r²SCAN+rVV10 run on FE PbZr₀.₅Ti₀.₅O₃ (tetragonal, P4mm, (001) orientation) between the Co-terminated faces of two CoAl(001) electrodes shorted together, 17 cation planes thick, ending in (Zr,Ti)O2, ordered alloy, CsCl-type CoAl strained to fit the film, abrupt single-domain model, planes counted from the interface that the polarization points away from (remark: not checked against measurements) finished: out-of-plane polar cation–anion displacement in cation layer 13 = 0.32 Å, out-of-plane polar cation–anion displacement in cation layer 14 = 0.42 Å, out-of-plane polar cation–anion displacement in cation layer 15 = 0.32 Å, out-of-plane polar cation–anion displacement in cation layer 16 = 0.41 Å, out-of-plane polar cation–anion displacement in cation layer 17 = 0.28 Å
r²SCAN+rVV10//rev-vdW-DF2 run on CCHCCH(O)CH₂CH₂CC* dissociation into CCCH₂CH₂CH(C)O* and CHC* on Ir(100) (remark: the same calculation in rev-vdW-DF2 missed its lab check) finished: barrier height from the adsorbed reactant to the transition state = 1.43 eV
PBE0-D3(BJ)//ωB97X-D3(BJ) run on reactant complex of the gas-phase protolysis Ru(acac)2(CO)2 + H2O2 → Ru(acac)(OOH)(CO)2 + Hacac, singlet; Hacac: acetylacetone (enol), acac: acetylacetonate (remark: not checked against measurements) finished: relative enthalpy ΔH at 298 K (isolated reactants taken as zero) = -40.9 kJ mol⁻¹
r2SCAN run on Cu (Fm-3m), substitutional Ag-P pair (both on Cu sites), 108-site cell, d_pair = 3.61 Å, site-to-site distance 3.57 Å, 4 host neighbors in common (remark: this method missed its lab check on indium's pairs in Cu and Ag) finished: E_bind (> 0 attractive, < 0 repulsive) = 0.007 eV
r²SCAN ΔSCF on HSE06 geometries run on a-Al₂O₃/a-InGa₃Zn₂O₈ stack, added S atom (bonded to 3 O at 1.50 to 1.60 Å; 0.3 Å into the amorphous InGa3Zn2O8 from the interface) at an O vacancy with added S (charge +6; 0.3 Å into the amorphous InGa3Zn2O8 from the interface) in a stack (remark: atoms' shifts narrowly missed their lab check; one small model of the interface; includes a wider rearrangement of the stack; an unsure alignment; atoms move off their sites; the passivant doesn't stay bonded at the defect) finished: S 2p3/2 core-electron binding energy (CEBE) relative to Ev of amorphous InGa₃Zn₂O₈, after one-point calibration to experiment = 166.30 eV
rev-vdW-DF2 run on Pt(CH₃)₂(CO)₂* dissociation into Pt(CH₃)₂(CO)* and CO* on Pt(111) (remark: this method puts whole depositions too far uphill) finished: reaction energy with each species adsorbed separately = -0.30 eV
BEEF-vdW on rescaled rev-vdW-DF2 geometries run on Si/Ti-terminated (131) surface of C54-structured TiSi₂ containing one Rh-on-Si point defect at a depth of 4.6 Å, lattice parameters a < b < c (remark: the same calculation in rev-vdW-DF2 missed its lab check on pure metals) finished: Rh_Si defect formation energy with chemical potentials from solid Rh and solid Si = 1.00 eV
r²SCAN+rVV10 run on Mo(110) (clean surface), C atom (bonded to 3 H and C; one of 6 alike) of intact adsorbed 2,2,6,6-tetramethyl-3,5-heptanedione (enol), surface coverage 0.65 nm⁻² finished: C-H bond length (min) = 1.09 Å, distance from C to its farthest bonded H neighbor = 1.10 Å, C–C bond length = 1.53 Å, vertical distance above the highest heavy atom of the adsorbate-free surface = 3.6 Å
rev-vdW-DF2 run on atomic N on the Ru(10-11) surface, 1.5 N atoms/nm², most stable site finished: N local vibrational mode (LVM) frequency, lowest of three, host frozen = 323 cm^-1, second lowest of the three N normal-mode frequencies in a rigid host = 366 cm^-1, highest of the three vibrational frequencies of N (host atoms fixed) = 410 cm^-1
r²SCAN+rVV10//rev-vdW-DF2 run on surface step AlH(CH₃)₂(ads) → AlH(CH₃)(ads) + CH₃(ads) on Al/Rh-terminated RhAl(110) with a preadsorbed CH₂CHCH₂ coverage of 3.0 nm⁻², 1.01 nm² of surface per periodic cell (remark: this method puts whole depositions too far uphill) finished: reaction energy with each species adsorbed separately = 0.10 eV
r2SCAN run on amorphous multicomponent oxide with In, Ga and Zn cations in a mole ratio of 5:1:6, O atom (bonded to 1 In, 1 Ga and 1 Zn; to 1 In, 1 Ga and 2 Zn without the defect; 2.04 Å from the defect) at interstitial H (charge -1; as a hydroxyl; nearest metals Zn at 2.3 Å, In at 2.5 Å, Ga at 2.8 Å, In at 3.0 Å and Zn at 3.2 Å) (remark: such values missed their lab check; a learned potential made the glass; it may ionize in a larger cell; metals trap two of the electrons, and in HSE06 such forms are almost never as stable as charge +1; includes a lasting rearrangement of the glass) finished: nuclear quadrupole coupling constant C_Q of ¹⁷O = 4.53 MHz, quadrupole asymmetry parameter η = 0.65
HSE06 on r²SCAN geometries run on amorphous ternary oxide containing gallium and zinc in a mole ratio of 1 to 1, O atom (bonded to 2 Ga and 1 Zn; 3.50 Å from the defect) at an O vacancy (charge +2; the missing O was bonded to 4 Zn; nearest metals Zn at 1.8 Å, Zn at 2.1 Å, Zn at 2.4 Å, Zn at 2.5 Å and Ga at 3.0 Å) (remark: such values missed their lab check; a learned potential made the glass) finished: nuclear quadrupole coupling constant C_Q of ¹⁷O = 4.69 MHz
RPBE//r²SCAN+rVV10 run on clean InSb(110), reaction Ga(C2H5)3(g) → Ga(C2H5)2* + C2H5* (dissociative adsorption; Ga(C2H5)2 goes to the Sb atom and C2H5 to the In atom) at two bonded surface atoms (bare In and bare Sb), 1.80 nm² cell (remark: not checked against measurements) finished: adsorption energy before reaction (negative if bound) = 0.51 eV, reaction energy relative to the separated reactants = 0.07 eV
PBEsol ΔSCF on HSE06 geometries run on amorphous HfO2 on amorphous Al2O3, O atom (bonded to 1 H at 0.98 Å and 2 Hf at 2.17 to 2.26 Å; bonded to the added H; 2.1 Å into the amorphous HfO2 from the interface) at interstitial H (charge +1; 1.9 Å into the amorphous HfO2 from the interface) in a stack (remark: atoms' shifts narrowly missed their lab check; one small model of the interface; includes a wider rearrangement of the stack) finished: O 1s binding energy shift relative to the average inside the defect-free amorphous HfO₂ = 1.55 eV, ΔE_init(O 1s) relative to the mean binding energy inside defect-free a-HfO₂ = 0.91 eV, ΔBE(O 1s), final-state component, w.r.t. avg. BE inside defect-free a-HfO₂ = 0.64 eV
r²SCAN+rVV10 with HSE06 band edges run on rhombohedral Bi2Se3 (R-3m), interstitial B, in the growth that favours it most, with chemical potentials relative to the elements of -0.02 eV for B (remark: a lower state may be missing; not checked against measurements) finished: E_form at the VBM (q = +3) = -0.19 eV, E_form at the VBM (q = +1) = 1.19 eV, defect formation energy with EF halfway between the VBM and CBM = 1.02 eV
r²SCAN+rVV10 run on hydroxylated wurtzite ZnO(0001) with a bridging OH density of 5.6 × 10¹⁴ cm⁻², surface Zn atom (bonded to 3 O, and to N of the adsorbate; 1.2 Å below the adsorbate-free surface's top heavy atom) beside the adsorbed product of the step O-H* + SnMe(NMe2)3 → O-SnMe(NMe2)2* + HNMe2, surface coverage 0.92 nm⁻² (remark: the slab has an unscreened polarization field; the product may have lower forms) finished: Zn-O bond length (min) = 1.98 Å, distance from Zn to its farthest bonded O neighbor = 2.05 Å, d(Zn–N_ads) = 2.04 Å
r²SCAN on HSE06 geometries run on 4H-SiC, boron–magnesium complex (B_Si–Mg_Si), 4H polytype, charge -2, spin 1/2, on the quasi-cubic site of Si and the quasi-cubic site of Si, about C1 symmetry, nucleus: C with 1 B at 1.67 Å, 2 Si at 1.87 to 1.88 Å and 1 Mg at 2.20 Å, with the most spin (remark: in a test radical the isotropic part was over 25% off the all-electron value) finished: carbon-13 contact hyperfine coupling = 100 MHz, dipolar part of the ¹³C hyperfine interaction, (A∥ − A_iso)/2 = 55.1 MHz
BEEF-vdW on rev-vdW-DF2 geometries run on unmodified silver (111), ordered monolayer of the thiol C11H22S (R-SH → RS* + ½ H2, R = undec-10-enyl), 4.63 molecules per square nanometre, with 1 in the computational cell (remark: this kind of calculation missed its lab check; without the metal adatoms that real thiolates bind; such changes were mostly too negative) finished: change in work function after coating (Δφ) = 0.00 eV
PBEsol ΔSCF on r²SCAN+rVV10 geometries run on pristine Si₀.₅Ge₀.₅(100) with buckled dimers in a p(2×2) arrangement, surface Ge atom (bonded to 3 Si, and to In of the adsorbate; 0.3 Å below the adsorbate-free surface's top heavy atom) beside reacted InMe3 (split into CH3In (on Ge and Si), CH3 (on Ge) and CH3 (on Si)), surface coverage 0.82 nm⁻² (remark: its lab check passed, but had no case like this; one random arrangement of the alloy; a 3p hole stands in for the 3d one; other products may be lower) finished: BE(Ge 3d5/2) relative to E_vac of the surface prior to adsorption (single-line experimental calibration) = 33.67 eV, Ge 3d5/2 core-level shift with respect to the substrate line = -0.25 eV
HSE06 on r²SCAN+rVV10 geometries run on rock salt-type GaN:Zn,Ge (12.5% Zn, 12.5% Ge, relative to all cations), 0 GPa, Ga₃₆Zn₆Ge₆N₄₈ quasirandom supercell, single configuration (remark: not checked against measurements) finished: E_VBM − E_VBM(wurtzite), aligned at the anions = -0.05 eV, CBM offset from the wurtzite phase with alignment at the anions = -0.95 eV
transition-state theory with Eckart tunneling on PBE0-D3(BJ)//ωB97X-D3(BJ) run on OsO₄ + HI → OsO₃(OH)I (addition, gas phase) (remark: not checked against measurements; may be far slower at low pressure) finished: log₁₀ of the second-order rate constant (cm³ molecule⁻¹ s⁻¹) in the infinite-pressure limit at 100 °C = -22.3, log₁₀ of the second-order rate constant (cm³ molecule⁻¹ s⁻¹) in the infinite-pressure limit at 200 °C = -20.2, log₁₀ of the second-order rate constant (cm³ molecule⁻¹ s⁻¹) in the infinite-pressure limit at 300 °C = -18.9, log₁₀ of the second-order rate constant (cm³ molecule⁻¹ s⁻¹) in the infinite-pressure limit at 400 °C = -17.9
ωB97M-V/SMD//B3LYP-D4 run on TS2 of aqueous Si-N scission by NH₂O⁻ (silicon nitride modeled as the cluster SiF₃-NHSiH₃), 3 further explicit waters, etchant at 1 mol/L, associative path; at this point: Si-O forms finished: Si–N(leaving group) Wiberg bond index = 0.72, net atomic charge of the silicon centre from intrinsic atomic orbitals = 1.94 e, charge of the departing N atom in the intrinsic atomic orbital basis = -1.21 e, Wiberg bond index of the forming Si–O bond = 0.21
r2SCAN run on amorphous Y₂O₃ with one added Ga atom, average of the lowest-energy sites of the cells (remark: not checked against measurements; a learned potential made the glass; a charge between them is left out, as it didn't stay on the guest) finished: E(3+/+) - E_VBM = 2.70 eV
ωB97M-V/SMD//B3LYP-D4 run on cleavage by aqueous H₃PO₄ of the Hf–N bond in a Hf(OH)₃-NHHf(OH)₃ cluster modeling the oxidized surface of hafnium nitride, 3 additional explicit waters, etchant concentration 1 mol/L, via initial coordination of the entering group to the metal (remark: this method missed its lab check; includes the metal's uptake of water; the metal may hold too few waters; forms with a further bridge, which can be much lower, were left out) finished: Gibbs free energy of the reactant complex relative to the separated reactants at 25 °C = -178.8 kJ mol⁻¹, first transition-state free energy referenced to the reactants at infinite separation (hafnium–oxygen bond formation, 25 °C) = -158.7 kJ mol⁻¹, free energy of intermediate 1 (bond not yet cleaved, new ligand other than water bound to the metal) at 25 °C with respect to the separated reactants = -211.6 kJ mol⁻¹, G(TS2) − ΣG(isolated reactants) for the Hf–O bond-forming step at 25 °C = -194.0 kJ mol⁻¹, free energy of intermediate 2, with the bond unbroken and a new non-aqua ligand on the metal centre, relative to the isolated reactants at 25 °C = -232.3 kJ mol⁻¹
r2SCAN run on zinc blende AlN with Zn on 4.17% of the cation sites and Ge on 4.17% of the cation sites, stress-free, one quasi-random Al44Zn2Ge2N48 cell (remark: not checked against measurements) finished: energy above the wurtzite phase = 50.6 meV per formula unit
r2SCAN run on Ge•(Si₂Ge) dangling bond near the relaxed Si₀.₂₅Ge₀.₇₅(001)/SiO₂ boundary, 1.4 Å into the Si0.25Ge0.75 from interface 1, total charge 0, reaction: Ge• + NH3 → Ge-NH2 + H (remark: one path at one site in one model; the released atom ends up bonded, not free; an end point may not be fully relaxed; the path dips below its start; the products have a lower arrangement; not checked against measurements) finished: reaction energy = 0.83 eV
optB88-vdW//rev-vdW-DF2 run on Al(iPr-amd)I2 adsorbed on Al/Cu-terminated θ-CuAl2(101), iPr-amd: N,N'-diisopropylacetamidinate (remark: the same calculation in rev-vdW-DF2 missed its lab check on binding energies; some starts fell apart, so it may be short-lived) finished: harmonic Gibbs free energy of adsorption at 10 Pa and 200 °C = 0.16 eV, harmonic Gibbs free energy of adsorption at 10 Pa and 300 °C = 0.49 eV, harmonic Gibbs free energy of adsorption at 10 Pa and 400 °C = 0.81 eV
r²SCAN+rVV10 run on β-Si₃N₄(0001) with surface Si-H and NH densities of 6.0 and 6.0 nm⁻², etch step (*N)2(*NH)SiH + H2O(g) → (*N)2SiH(OH)···*NH2 (H2O adding across the Si-N back bond (to *NH)), computational cell spanning 1.50 nm² in the surface plane (remark: charges from the smooth valence density) finished: QTAIM charge of the reacting Si atom in the transition state = 3.02 e, QTAIM charge of the reacting N atom in the transition state = -1.85 e, QTAIM charge of the reacting O atom in the transition state = -1.40 e, QTAIM charge of the reacting H atom in the transition state = 0.58 e
HSE06-D3(BJ)//r²SCAN+rVV10 run on clean monoclinic HfO₂ (-111) surface, reaction AlMe2* → AlMe* + Me* (further dissociation; following AlMe3 → AlMe2* + Me*; the grafted Al is bonded to two O of the surface), calculated in a cell of 1.31 square nanometers (remark: not checked against measurements) finished: total-energy change on reaction = 0.89 eV, reaction energy (to the product, at the best site found) = 0.72 eV
PBEsol run on Re monomer on the bare WC(0001) surface with W termination, unreacted with the surface (remark: the same calculation in r2SCAN+rVV10 missed its lab check) finished: energy gain on adsorption of an isolated atom, E(slab) + E(free atom) − E(adatom/slab) = 7.07 eV
r²SCAN+rVV10 run on S vacancy in the near-interface region of amorphous Al₂O₃ on a single MoS₂ layer, distance to interface 1 = 1.5 Å, in 1L-MoS₂ (remark: one site in one model; shallow levels aren't counted; a broken-symmetry spin state) finished: stable charge q (EF at the ML MoS₂ VBM) = 0.00 e, energetically most favourable defect charge with the Fermi level at the CB edge of a single MoS₂ layer = -1 e
rev-vdW-DF2 run on Al(N(CH₃)₂)3* + ZrBr₄* → Al(N(CH₃)₂)3Br* + ZrBr₃* on Al-terminated D0_23 ZrAl₃(110) finished: transition-state Zr–Br bond length for the bond being broken = 5.14 Å, TS Al···Br distance (bond formation) = 3.13 Å, ν_imag of the transition state (magnitude, slab frozen) = 40 cm^-1, q_ads(TS), net Bader charge = -1.79 e, ZPE correction to the forward barrier = 0.01 eV